DFT results

PBEsol on HSE06 geometries gives Zr-site Ta next to O-site N in monoclinic zirconium oxide (charge -1, spin 1/2, on the O site with 4 Zr at a mean 2.21 Å, about C1 symmetry, nucleus: Ta with 6 O at 2.06 to 2.26 Å and 1 N at 2.11 Å, part of the defect and with the most spin) (remark: transition-metal guests' couplings missed their lab check; much of the isotropic part may be the PAW potential's error; the PAW potential made test molecules' isotropic parts too large; the orbital term is left out, and may be large; the isotropic part lacks core polarization) an isotropic part a_iso of the ¹⁸¹Ta hyperfine tensor of -178 MHz.